{"formula": "cubic Y2O3", "case": "H_i-O_i, charge 0, spin 1/2, about C1 symmetry, nucleus: O with 4 Y at 2.25 to 2.30 Å, 2.77 Å from the atom with the most spin", "xc": "r2SCAN on HSE06 geometries", "remark": "this charge is never the stable one", "e²qQ/h for ¹⁷O [MHz]": -0.91, "spin density integrated over the atom's Voronoi cell [electrons]": 0.040}
{"formula": "antipolar orthorhombic (Pbca) Hf0.5Zr0.5O2 with Eu on 12.5% of the cation sites and compensating vacancies on 3.12% of the O sites", "case": "stress-free, one quasi-random Hf14Zr14Eu4O62 cell", "xc": "GGA-PBEsol", "remark": "not checked against measurements; 4f levels left out", "calculated bandgap energy (counting any defect levels) [eV]": 3.71}
{"formula": "α-cristobalite SiO2(101) surface with 4.9 single silanol groups per nm²", "case": "band of the torsion of OH bonded to Ru (mixed with the torsion of OH bonded to Si; one mode per cell) at the reacting site after the step O-Ru(C5H5)* + H2O → O-Ru(OH)* + CpH (earlier: RuCp2 binds at O-H and loses Cp as CpH), supercell cross-section 1.6 nm²", "xc": "rev-vdW-DF2", "remark": "not checked against measurements; the product may have lower forms; less sure, as it couples to atoms that were held", "out-of-plane IR intensity per cell [km/mol]": 11}
{"formula": "gaseous P(NEtMe)2(OH)", "case": "name: bis(ethylmethylamino)(hydroxy)phosphine", "xc": "binary-encounter-Bethe (BEB) theory on Hartree-Fock orbitals with an ωB97M-V threshold", "remark": "not checked against measurements", "kiz (Maxwellian, Te = 2 eV) [m³/s]": 7.6e-16, "kiz (Maxwellian, Te = 3 eV) [m³/s]": 5.1e-15, "kiz (Maxwellian, Te = 5 eV) [m³/s]": 3.1e-14, "kiz (Maxwellian, Te = 10 eV) [m³/s]": 1.6e-13}